tetragonal scandium cobalt iron germanide ScCoFeGe$_{2}$ (I$\bar{4}$m2) / DFT-LDA / c$_{33}$: 263.5 GPa / c$_{44}$: 72.00 GPa / Poisson's ratio (Voigt–Reuss–Hill average): 0.304 / longitudinal wave speed c$_{L}$ in a polycrystal: 5.964 km s⁻¹ / transverse elastic wave velocity in the polycrystal: 3.165 km s⁻¹ / Θ$_{D}$ (elastic): 437.3 K
rhombohedral Mg$_{2}$S$_{3}$TeZn$_{2}$ (R3m) / DFT (PBEsol) / c$_{33}$: 109.7 GPa / c$_{44}$: 9.26 GPa / Poisson's ratio (Voigt–Reuss–Hill average): 0.361 / longitudinal wave speed c$_{L}$ in a polycrystal: 4.698 km s⁻¹ / transverse elastic wave velocity in the polycrystal: 2.188 km s⁻¹ / Θ$_{D}$ (elastic): 257.8 K
LiCu2VS4 (P-42m) / DFT (PBEsol) / c$_{33}$: 39.20 GPa / c$_{44}$: 5.12 GPa / Poisson's ratio (Voigt–Reuss–Hill average): 0.286
tetragonal lithium silver bromide Li$_{3}$AgBr$_{4}$ (I$\bar{4}$2m) / DFT (PBEsol) / c$_{33}$: 26.31 GPa / c$_{44}$: 8.28 GPa / Poisson's ratio (Voigt–Reuss–Hill average): 0.387 / longitudinal wave speed c$_{L}$ in a polycrystal: 2.875 km s⁻¹ / transverse elastic wave velocity in the polycrystal: 1.234 km s⁻¹ / Θ$_{D}$ (elastic): 141.1 K
rhombohedral intermetallic HfMo$_{4}$ (R$\bar{3}$m) / DFT (PBEsol) / c$_{33}$: 330.0 GPa / c$_{44}$: 116.2 GPa / Poisson's ratio (Voigt–Reuss–Hill average): 0.319 / longitudinal wave speed c$_{L}$ in a polycrystal: 5.610 km s⁻¹ / transverse elastic wave velocity in the polycrystal: 2.890 km s⁻¹ / Θ$_{D}$ (elastic): 381.2 K
SrLaNi2Sb2 (P-3m1) / DFT (PBEsol) / c$_{33}$: 87.73 GPa / c$_{44}$: 36.85 GPa / Poisson's ratio (Voigt–Reuss–Hill average): 0.327 / longitudinal wave speed c$_{L}$ in a polycrystal: 4.044 km s⁻¹ / transverse elastic wave velocity in the polycrystal: 2.050 km s⁻¹ / Θ$_{D}$ (elastic): 237.9 K
tetragonal rhenium aluminum germanide ReAlGe (P4/nmm) / DFT (PBEsol) / c$_{33}$: 397.5 GPa / c$_{44}$: 175.8 GPa / Poisson's ratio (Voigt–Reuss–Hill average): 0.197 / longitudinal wave speed c$_{L}$ in a polycrystal: 6.115 km s⁻¹ / transverse elastic wave velocity in the polycrystal: 3.755 km s⁻¹ / Θ$_{D}$ (elastic): 508.7 K
trigonal S$_{3}$SeSn$_{4}$Te$_{4}$ (P3m1) / r2SCAN+rVV10 / c$_{33}$: 29.30 GPa / c$_{44}$: 9.66 GPa / Poisson's ratio (Voigt–Reuss–Hill average): 0.292
hexagonal Al$_{3}$AuCuNiZr$_{3}$ (P$\bar{6}$) / DFT (PBEsol) / c$_{33}$: 193.0 GPa / c$_{44}$: 106.3 GPa / Poisson's ratio (Voigt–Reuss–Hill average): 0.282 / longitudinal wave speed c$_{L}$ in a polycrystal: 5.660 km s⁻¹ / transverse elastic wave velocity in the polycrystal: 3.116 km s⁻¹ / Θ$_{D}$ (elastic): 404.9 K
rhombohedral NaH$_{3}$N$_{3}$C$_{3}$O$_{3}$Cl (R3m) / DFT (PBEsol) / c$_{33}$: 10.35 GPa / c$_{44}$: 0.75 GPa / Poisson's ratio (Voigt–Reuss–Hill average): 0.404
Cs4TeSe (P4/mmm) / DFT (PBEsol) / c$_{33}$: 21.18 GPa / c$_{44}$: 4.09 GPa / Poisson's ratio (Voigt–Reuss–Hill average): 0.329 / longitudinal wave speed c$_{L}$ in a polycrystal: 2.192 km s⁻¹ / transverse elastic wave velocity in the polycrystal: 1.107 km s⁻¹ / Θ$_{D}$ (elastic): 98.93 K
Hf2ZnC (P63/mmc) / DFT (PBEsol) / c$_{33}$: 215.5 GPa / c$_{44}$: 48.87 GPa / Poisson's ratio (Voigt–Reuss–Hill average): 0.273 / longitudinal wave speed c$_{L}$ in a polycrystal: 4.472 km s⁻¹ / transverse elastic wave velocity in the polycrystal: 2.499 km s⁻¹ / Θ$_{D}$ (elastic): 329.1 K
trigonal copper iridium silicide Cu$_{3}$Ir$_{4}$Si$_{2}$ (P$\bar{3}$m1) / DFT (PBEsol) / c$_{33}$: 396.6 GPa / c$_{44}$: 101.2 GPa / Poisson's ratio (Voigt–Reuss–Hill average): 0.333 / longitudinal wave speed c$_{L}$ in a polycrystal: 5.185 km s⁻¹ / transverse elastic wave velocity in the polycrystal: 2.592 km s⁻¹ / Θ$_{D}$ (elastic): 372.1 K
Y2IrPdC (P4/mmm) / HSE06 hybrid DFT / c$_{33}$: 512.8 GPa / c$_{44}$: 32.38 GPa / Poisson's ratio (Voigt–Reuss–Hill average): 0.291 / longitudinal wave speed c$_{L}$ in a polycrystal: 4.963 km s⁻¹ / transverse elastic wave velocity in the polycrystal: 2.692 km s⁻¹ / Θ$_{D}$ (elastic): 336.1 K
tetragonal intermetallic MgSc$_{3}$Ag$_{2}$ (P4/mmm) / HSE06 hybrid DFT / c$_{33}$: 72.29 GPa / c$_{44}$: 55.94 GPa / Poisson's ratio (Voigt–Reuss–Hill average): 0.278 / longitudinal wave speed c$_{L}$ in a polycrystal: 4.810 km s⁻¹ / transverse elastic wave velocity in the polycrystal: 2.667 km s⁻¹ / Θ$_{D}$ (elastic): 318.9 K
TiW2Sb (P42/mmc) / DFT (PBEsol) / c$_{33}$: 378.4 GPa / c$_{44}$: 92.82 GPa / Poisson's ratio (Voigt–Reuss–Hill average): 0.290 / longitudinal wave speed c$_{L}$ in a polycrystal: 5.202 km s⁻¹ / transverse elastic wave velocity in the polycrystal: 2.830 km s⁻¹ / Θ$_{D}$ (elastic): 369.8 K